First-principles data

clean (110) facet of W, full inhibitor layer of ethanethiol (bound by EtSH → C2H5S* + ½ H2), 1.48 nm² supercell, coverage of 6.1 molecules/nm² by rev-vdW-DF2//r²SCAN+rVV10 (remark: r2SCAN+rVV10 missed its lab check on layers' densities and losses; the full layer's count is a toss-up) => mean reaction energy per molecule -2.27 eV, reaction energy of putting back the most weakly held molecule -2.22 eV
amorphous SiO2 with 4.1 OH per nm², full inhibitor layer of p-toluidine (bound by toluidine + OH* → C7H8N* + H2O), 1.45 nm² cell, 3.4 molecules per nm² by rev-vdW-DF2//r²SCAN+rVV10 (remark: r2SCAN+rVV10 missed its lab check on layers' densities and losses; one patch of a glass that a learned potential made; the full layer is unfavourable at 200 °C and 100 Pa; the slab has a lower form; this layer may not form) => mean reaction energy per molecule 0.12 eV, reaction energy of putting back the most weakly held molecule 0.04 eV
amorphous Al2O3 with 7.2 OH per 100 Å² of surface, full inhibitor layer of benzoic acid (bound by PhCOOH + OH* → C7H5O2* + H2O), 1.11 nm² supercell, coverage of 4.5 molecules/nm² by rev-vdW-DF2//r²SCAN+rVV10 (remark: r2SCAN+rVV10 missed its lab check on layers' densities and losses; one patch of a glass that a learned potential made; the slab has a lower form) => mean reaction energy per molecule -0.57 eV, reaction energy of putting back the most weakly held molecule -0.54 eV
clean (111) facet of Cu, full inhibitor layer of butylphosphonic acid (bound by BuPO3H2 → PC4H10O3* + ½ H2), 1.48 nm² supercell, coverage of 5.4 molecules/nm² by rev-vdW-DF2//r²SCAN+rVV10 (remark: r2SCAN+rVV10 missed its lab check on layers' densities and losses) => mean reaction energy per molecule -1.31 eV, reaction energy of putting back the most weakly held molecule -1.18 eV